crystal, method, remark, κ at 300 K in the Allen-Feldman model [W/m·K], thermal diffusivity (300 K) [mm²/s]
SnGeSe glass (atomic ratio Sn:Ge:Se = 15:21:64), r2SCAN+rVV10, a learned potential made the glass; this method failed its lab check; its conductivities tend to be low, 0.154, 0.118
Al15.3Na13.2Si7.2Zr6.8O57.5 glass, r2SCAN+rVV10, a learned potential made the glass; this method failed its lab check; its conductivities tend to be low, 0.864, 0.395
SiC0.085N0.61 glass (mass density 2.618 g cm⁻³), r2SCAN+rVV10, a learned potential made the glass; this method failed its lab check; its conductivities tend to be low, 0.969, 0.512
Ti7.4Ta7.1Te17.7O67.8 glass, r2SCAN+rVV10, a learned potential made the glass; this method failed its lab check; its conductivities tend to be low, 0.602, 0.280